Computed values

HoNbRu4Ge2 (space group I41/amd)
functional: PBE
remark: 4f moments left out
net magnetic moment μ: 0.00 μ_B/atom

Y3Co6Sn5 (space group Immm, orthorhombic)
functional: PBE
net magnetic moment μ: 0.00 μ_B/atom

Li2Pd3O7 (space group C2/m, monoclinic)
functional: r²SCAN
net magnetic moment μ: 0.00 μ_B/atom

RbFe2F6 (space group Imm2, orthorhombic)
functional: r²SCAN+U
net magnetic moment μ: 0.11 μ_B/atom

RbTaSe3 (space group R3m, rhombohedral)
functional: r²SCAN+rVV10
net magnetic moment μ: 0.00 μ_B/atom

TaOsAs (space group Pnma, orthorhombic)
functional: r²SCAN
net magnetic moment μ: 0.00 μ_B/atom

SmZn5 (space group F-43m)
functional: r²SCAN+rVV10
remark: 4f moments left out
net magnetic moment μ: 0.00 μ_B/atom

MnRuO4 (space group Cmmm, orthorhombic)
functional: r²SCAN
net magnetic moment μ: 0.17 μ_B/atom

Ge2Sb2Te5 (space group P3m1)
functional: r²SCAN
net magnetic moment μ: 0.00 μ_B/atom

TiVW2C4 (space group P-3m1, trigonal)
functional: r²SCAN
net magnetic moment μ: 0.11 μ_B/atom

ZnBe5N4 (space group P63mc, hexagonal)
functional: r²SCAN
net magnetic moment μ: 0.00 μ_B/atom

Ca2HfTiO6 (space group R3)
functional: r²SCAN
net magnetic moment μ: 0.00 μ_B/atom